First-principles data

Crystal & Case & Method & Remark & d(S_attacked–S_leaving) [angstrom] & Distance of the molecule's oxygen atom from the attacked sulfur atom [angstrom] & Separation between the incoming molecule's O and the transferred H [angstrom] & Distance between the leaving-group sulfur and the transferring hydrogen [angstrom] \\
\hline
amorphous GeS2 & reaction S-S + H2O → S-OH + H-S of one molecule with one S-S bond, at one 2.06 Å bond picked for a low transition state, with the attacked S bonded to 1 S and 1 Ge, and the leaving S to 1 S and 1 Ge at an angle of 100° to the bond, with the molecule beside it, before it reacts & r²SCAN+rVV10 & a learned potential made the glass & 2.05 & 5.17 & 0.97 & 6.59 \\